crystal  space group  theory  remark  net magnetization [μ_B/atom]
tetragonal LaPtGa6  No. 123  r²SCAN  -  0.00
tetragonal GeIr2O6  No. 136  r²SCAN  -  0.00
tetragonal Pt4CuBe2  No. 139  r²SCAN  -  0.00
orthorhombic KTiON  No. 29  r2SCANh  -  0.00
monoclinic CsSc3S5  No. 11  r2SCAN+rVV10  -  0.00
rhombohedral Sc2ZrInP2S2  No. 166  r²SCAN  -  0.00
tetragonal BaNbBi  No. 139  r2SCAN+rVV10  -  0.00
trigonal Nb4C3Bi2  No. 164  r2SCAN+rVV10  -  0.00
hexagonal beryllium  No. 194  r2SCAN+rVV10  -  0.00
orthorhombic CsCu2TaS4  No. 40  r2SCAN+rVV10  -  0.00
monoclinic Cs4BaSrTh2O8  No. 12  r²SCAN  -  0.00
LiHgI3  P1  r2SCAN+rVV10  -  0.00
monoclinic TaReO6  No. 4  r²SCAN  -  0.00
cubic Rh3PtIn4  No. 229  r2SCAN+rVV10  -  0.00
tetragonal Ca5Ni4V6O24  No. 98  r2SCAN+U+rVV10  the magnetic order is undecided  0.00
trigonal Ba2Sc8Mg7Zr16C19  No. 156  r²SCAN  the magnetic order is undecided  0.02